Computed values

wurtzite AlN with Mg on 8.33% of the cation sites and Ti on 8.33% of the cation sites, (0001) film at -1% biaxial strain, one quasi-random Al40Mg4Ti4N48 cell, lowest unconstrained path found for polarization reversal in 48 formula units / HSE06 on r²SCAN+rVV10 geometries / calculated band gap (at the transition state): 3.2 eV
hafnia (HfO2), oxygen recoil atom, monoclinic baddeleyite structure, axes a < b < c, β = 99°, bonded to 3 Hf, 192-atom cell at 0 K, kicked about 3° off [001], 69° from pointing at a bonded neighbour, on a line that passes 1.0 Å from the O atom 2.6 Å ahead, one trajectory after a recoil of 24.8 eV / r²SCAN molecular dynamics (remark: may be off, as a trajectory didn't conserve energy well) / time of the highest potential energy: 51.3 fs / distance of the struck atom from its site (at the highest potential energy): 4.46 Å / closest Hf-Hf approach in the cell: 2.88 Å / closest Hf-O approach in the cell: 1.54 Å / closest O-O approach in the cell: 1.28 Å
cubic yttria (#206), Co_Y defect, on the Y site with 6 O neighbours at a mean 2.28 Å, net spin 6 μB at charge +2 and 5 μB at charge +1, in a metastable form at charge +1 / HSE06 (remark: the same atoms are lower as another defect; the spin is unsure) / mass-weighted displacement ΔQ between the charge states (+2/+1): 2.61 amu^½ Å / largest displacement of an atom between the charge states (+2/+1): 0.15 Å
O3 adsorbed on GaN(0001), with three Cl for every four top Ga atoms, coverage 0.95 per nm², intact / r²SCAN+rVV10 (remark: distant slab atoms move, so it may depend on the cell's size; the slab has an unscreened polarization field; at best metastable, as a reacted form is lower in r2SCAN+rVV10) / shortest bond from adsorbate O to surface Ga: 1.99 Å / largest change in O-O bond length on adsorption: 0.101 Å
Si-H bond oxidation by HO2⁻ in water (Si cluster model Si(SiH3)3-H), 4 further explicit waters, etchant at 1 mol/L, an alternative to the lowest path found, one-step oxidation / LC-ωPBE-D3(BJ)/SMD//B3LYP-D4 (remark: this method missed its lab check) / Gibbs energy barrier at 25 °C (largest rise from the reactants or any minimum reached first): 124.5 kJ/mol
cubic rhodium aluminide (RhAl) (#221), random distribution of Mg on the Al sublattice, 11.8 per 100 lattice sites, or 24% of the Al sites / PBEsol / shortest distance from Mg to the nearest Mg: 2.95 Å / shortest distance from Mg to the nearest Al: 2.96 Å / shortest distance from Mg to the nearest Rh: 2.56 Å / shortest distance from Al to the nearest Al: 2.98 Å / shortest distance from Al to the nearest Rh: 2.50 Å / shortest distance from Rh to the nearest Rh: 2.87 Å
model 2 of the amorphous SiO2/amorphous InGaZnO4 heterostructure, In atom (bonded to 4 O at 2.04 to 2.11 Å; 1.4 Å from the defect's centre; at the interface) at an O vacancy with added 2 H (charge +2; 1.1 Å into the amorphous SiO2 from the interface) in a stack / HSE06 (remark: one small model of the interface) / intrinsic-atomic-orbital (IAO) charge of In (ground state): 1.24 e
an extra Cl atom in amorphous W64B20N16, mean over cells, no tunneling / RPBE + harmonic transition-state theory on rescaled r²SCAN geometries and vibrations (remark: not checked against measurements; a most stable site has a host atom moved to another place, and a lower one may have been missed; an unconverged hop may be higher; mostly host atoms move at a saddle, so the prefactor is poor; leaves out a cell with no converged saddle; for H in metallic glasses such barriers are mostly above the measured ones; a learned potential made the glass; may be off by several orders of magnitude) / log10 of the diffusivity in m²/s (25 °C): -80.4 / log10 of the diffusivity in m²/s (100 °C): -65.7 / log10 of the diffusivity in m²/s (400 °C): -39.6
amorphous Ga-Zn mixed oxide with a molar Ga-to-Zn ratio of 1:5, O atom (bonded to 1 Ga and 3 Zn; 2.91 Å from the defect) (the lower in shift of 2 such) at interstitial H (charge -1; as a hydroxyl; nearest metals Ga at 2.2 Å, Ga at 2.5 Å, Zn at 2.6 Å, Zn at 2.6 Å and Zn at 2.9 Å) / r2SCAN (remark: not checked against measurements; a learned potential made the glass; it may ionize in a larger cell; metals trap two of the electrons, and in HSE06 such forms are almost never as stable as charge +1; without the cell's charged background, about 0.2 eV higher per unit of positive charge; with the core hole its sign may differ) / initial-state O 1s binding-energy shift (relative to its element's mean in the defect-free film): 0.25 eV / initial-state O 1s binding-energy shift (relative to the same atom without the defect): 0.19 eV
amorphous InGaZnO_x (In/Ga/Zn molar ratio 1/3/6), O atom (neighbours Ga at 1.90 Å (which has 4 O), Zn at 2.02 Å (4 O), In at 2.10 Å (5 O), Zn at 2.41 Å (5 O); 2.47 Å from the defect) at an O vacancy (charge 0; the missing O was bonded to 1 In, 1 Ga and 2 Zn; nearest metals Zn at 1.6 Å, Zn at 1.7 Å, In at 2.2 Å, Ga at 2.4 Å and Zn at 2.8 Å) / LAK ΔSCF on r²SCAN geometries (remark: not checked against measurements; a learned potential made the glass) / core-level O 1s binding-energy shift (relative to its element's mean in the defect-free film): -0.15 eV
amorphous GeS2 network, reaction Ge-S + H2S → Ge-SH + H-S of one molecule with one Ge-S bond, at one 2.42 Å bond picked for a low product, with the attacked Ge bonded to 2 S, and the leaving S to 2 Ge at an angle of 89° to the bond / PBE0-D3(BJ) on r²SCAN+rVV10 geometries (remark: barely checked against measurements; a learned potential made the glass; probably about 0.2 eV too low, to judge by coupled cluster on molecules; leaves out any barrier to the bond's final parting) / transition-state energy (relative to the free gas and the empty glass): 0.74 eV / activation barrier (from the molecule's lowest state beside the bond): 0.49 eV
α-cristobalite SiO2(101) surface with 4.9 single silanol groups per nm², band of the C-C stretch of CH bonded to two C and Ru (the lower in wavenumber of 2 such; one mode per cell) at the reacting site before the step O-Ru(C5H5)* + H2O → O-Ru(OH)* + CpH (earlier: RuCp2 binds at O-H and loses Cp as CpH), 1.6 nm² cell / PBEsol (remark: such values missed their lab check in r2SCAN+rVV10) / harmonic wavenumber: 1106 cm-1
cubic indium(III) oxide, Au_In defect, on the In site with 6 O neighbours at a mean 2.19 Å, net spin 1 μB at charge +1 and 0 μB at charge 0, in a metastable form at charge +1 / r²SCAN + one-dimensional multiphonon theory with HSE06 coupling (remark: one charge is never the lowest (negative U); from an extrapolated curve; other routes probably dominate; such values missed their lab check badly, and real capture can be far faster) / direct multiphonon capture cross-section at 300 K (electron capture at charge +1): 1.2e-14 cm²
Ni45Al30N25 with an amorphous structure, melt-quenched, begun with parallel moments / r²SCAN on PBEsol geometries (remark: its elements have begun to separate, so it may depend on the cell's size; this functional tends to overestimate metals' moments; a learned potential made the glass) / mean size of an atom's magnetic moment: 0.06 μB / largest size of an atom's magnetic moment: 0.88 μB
F on O's site in amorphous In-Ga-Zn oxide (In:Ga:Zn = 3:1:1), mean over sites / HSE06 (remark: a learned potential made the glass; not checked against measurements; a lower hop is often missed; one hop doesn't show how mobile it is) / lowest single-hop barrier (charge +1, F moves to another place): 1.49 eV
hydroxylated wurtzite ZnO(0001) surface with 5.6 OH per nm² in bridge sites, Cl atom (in Cl5Si2; bonded to Si; one of 5 alike) of reacted Si2Cl6 (split into Cl5Si2 (on O) and Cl (on Zn)), coverage 0.92 per nm² / r²SCAN on r²SCAN+rVV10 geometries (remark: the slab has an unscreened polarization field; other products may be lower) / Bader charge of Cl (ground state): -0.73 e / Bader charge of Cl (with the core hole, counting its charge): 0.03 e / adsorbate's gain of Bader electrons with the core hole (which overstates the charge transfer): 0.16 / range of the initial-state Cl 2p3/2 shifts over the like atoms (highest less lowest): 0.62 eV